Task: estimate the r2SCAN+rVV10 result for the (110) surface of CoNi2Cu2Al5 (space group P4mm) (8.2 Å film).
Answer: vacuum work function 4.76 eV